Calculated properties

When SrNbSbO6 (P-31c) is calculated with r²SCAN, the energy offset between the first and second valence bands is 0.00 eV.

We ran r²SCAN on Ba3ZnIn2 (Cmmm) and found that its resistivity–mean free path product along the worst axis is 25.2 ×10⁻¹⁶ Ω m².

We ran r2SCAN+rVV10 on Ag3ReI2Br6 (C2/m) and found that its m(Re) is 1.65 μ_B and its m(I) is -0.06 μ_B.

We ran r²SCAN on Ba6Pd2PtAg (R3) and found that its average partial charge on barium by Bader partitioning is 1.04 e, its average partial charge on palladium by Bader partitioning is -1.60 e, its average partial charge on platinum by Bader partitioning is -1.76 e and its average partial charge on silver by Bader partitioning is -1.27 e.

When MgGaRhO4 (P4122) is calculated with r2SCAN shifted to the HSE06 gap, the refractive index n (λ → ∞) is 2.11, the electronic part of the relative permittivity (εel) is 4.44, the RI at 589 nm is 2.17, the birefringence in the long-wavelength limit is 0.010, the 589 nm birefringence is 0.015 and the constringence is 22.

We ran r2SCAN+rVV10 on KTl2RhBr6 (P21/c) and found that its formation enthalpy is -0.97 eV atom⁻¹.

We ran r²SCAN on Zr2VPtN (P4/mmm) and found that its compression modulus is 192 GPa.

We ran HSE on Li2MnSnCl8 (P2/m) and found that its computed bandgap is 2.68 eV.

When Na2Pt(SeO3)2 (C2/m) is calculated with r2SCAN shifted to the HSE06 gap, the optical absorption edge at 1 μm⁻¹ (direct transitions only) is 3.85 eV, the computed absorption onset relative to the band gap is 0.38 eV, the optical absorption edge at 10 μm⁻¹ (direct transitions only) is 5.03 eV, the direct-transition absorption coefficient α(589 nm) is 0.00 per μm and the ideal PCE at 0.5 μm absorber thickness (direct transitions only) is 0.5 %.

We ran r²SCAN on RhZn3 (Pmmn) and found that its formation enthalpy is -0.36 eV atom⁻¹.

When Co2MnAl (P4/mmm) is calculated with r²SCAN, the resistivity–mean free path product along the worst axis is 16.0 ×10⁻¹⁶ Ω m² and the spin polarisation of the current is 80 %.

We ran r²SCAN on La2HfPt4Ge3 (P-4m2) and found that its atomic volume is 20.2 A^3/atom.

We ran r²SCAN on LaRhIrGe2 (P4/nmm) and found that its ε2 at 3 eV excluding the intraband (Drude) term is 12 and its ε2 at 5 eV excluding the intraband (Drude) term is 9.6.

When Nb10Si6B (P-31m) is calculated with r²SCAN, the principal component of the electric field gradient at the silicon site is 3.74 ×10²¹ V/m², the EFG asymmetry parameter η at the Si site is 0.76, the principal component of the electric field gradient at the boron site is -0.35 ×10²¹ V/m², the EFG asymmetry parameter η at the B site is 0.00, the modulus of the boron nuclear quadrupole coupling e²Qq/h is 0.342 MHz and the highest B NQR frequency is 0.171 MHz.

When GdWO4Br (P-1) is calculated with r²SCAN, the 5d orbital population per Gd atom (occupied states) is 1.1, the occupied Gd 5d band centre relative to the VBM is -3.83 eV, the 4f orbital population per Gd atom (occupied states) is 7.1, the occupied Gd 4f band centre relative to the VBM is -3.85 eV, the 5d orbital population per W atom (occupied states) is 3.1 and the occupied W 5d band centre relative to the VBM is -5.26 eV.

We ran r²SCAN on Pd2PtZn3 (P4/mmm) and found that its ε2 at 3 eV excluding the intraband (Drude) term is 9.2 and its ε2 at 5 eV excluding the intraband (Drude) term is 6.7.

We ran r²SCAN on La5CO4 (I4/m) and found that its electronic density of states at the Fermi level N(EF) is 0.36 per eV per atom.

We ran r²SCAN on Ti12In3Al (P4/mmm) and found that its formation enthalpy is -0.20 eV atom⁻¹.

When Fr2NbOF5 (I4mm) is calculated with r²SCAN, the formation enthalpy is -3.22 eV atom⁻¹.

We ran r2SCAN+rVV10 on C2O2Cl4 (P21/c) and found that its mean atoms-in-molecules (AIM) basin volume for C is 5.0 Å3, its mean atoms-in-molecules (AIM) basin volume for O is 15.0 Å3 and its mean atoms-in-molecules (AIM) basin volume for Cl is 29.2 Å3.

When Cs2NiIrO6 (P-3m1) is calculated with r2SCAN + spin-orbit coupling, the magnetocrystalline anisotropy energy per unit volume is -15.1 MJ/m³ and the anisotropy energy E_ani is -17 meV per magnetic atom.

When Na2UTiO6 (R3) is calculated with r2SCAN + spin-orbit coupling, the valence-band spin-splitting energy is 280 meV, the spin splitting ΔCB is 10 meV and the conduction band spin splitting parameter αc is 0.05 eV Å.

When Y5RuAu2 (Pbam) is calculated with r²SCAN, the unscreened Drude plasma frequency ħω_p is 2.14 eV, the minimum principal-axis bare plasma energy ħω_p,min is 1.69 eV, the lowest plasmon energy is 12.36 eV, the plasmonic quality factor −ε1/ε2 at 633 nm is 0.05, the solar absorptance of an opaque sample is 45 % and the luminous transmittance of a 10 nm thick film is 31 %.

When LaIr2GaSn (P4/nmm) is calculated with r²SCAN, the absorption cross section per unit volume of a small sphere in water from 400 to 700 nm is 16 μm²/μm³ and the absorption cross section per unit volume of a small sphere in water from 700 to 1350 nm is 5.6 μm²/μm³.